Simulation summary

1. Mg4Rh7As6 (Im-3m): r2SCAN meta-GGA spectral position of the reflectivity minimum 530 nm, reflectivity at the dip wavelength 47 %
2. SrScAu₂ (P4/mmm): r2SCAN meta-GGA spectral position of the reflectivity minimum 520 nm, reflectivity at the dip wavelength 35 %
3. ZnInGa₆ (Pmm2): r2SCAN meta-GGA spectral position of the reflectivity minimum 690 nm, reflectivity at the dip wavelength 59 %
4. ScMn₃Rh₄ (Im3̄m): r2SCAN meta-GGA spectral position of the reflectivity minimum 490 nm, reflectivity at the dip wavelength 43 %